Simulation summary

When rhombohedral Ta<sub>3</sub>Nb<sub>3</sub>Sn<sub>2</sub> (space group No. 155) is calculated with LAK, the density of states within about 0.2 eV of the Fermi energy is 1.103 states/eV per atom.
Experimentally, Pt (Fm-3m) has a shear modulus of 61 GPa (fcc, commercial purity), a Young's modulus of 167 GPa (polycrystal, drawn), a C11 of 347 GPa (cubic, single crystal, 298 K) and a C12 of 250.7 GPa (single crystal, 300 K). When platinum is calculated with PBE, the density of states within about 0.2 eV of the Fermi energy is 1.908 states/eV per atom, the mean Fermi speed is 4.035 10⁵ m/s, the Voigt–Reuss–Hill shear modulus is 53.18 GPa, the Hill-averaged Young's modulus is 148.8 GPa, the C<sub>11</sub> is 301.6 GPa and the C<sub>12</sub> is 218.4 GPa.
We ran PBE on a two-dimensional crystal of Au<sub>2</sub>Ga<sub>2</sub>S<sub>3</sub>Te and found that its density of states within about 0.2 eV of the Fermi energy is 0.218 states/eV per atom.
We ran PBE on orthorhombic NaCrF<sub>3</sub> (space group No. 63) and found that its density of states within about 0.2 eV of the Fermi energy is 0.522 states/eV per atom, its electron spin polarization in an energy window around E<sub>F</sub> is 100 % and its maximum atom-resolved spin moment is 3.689 μB.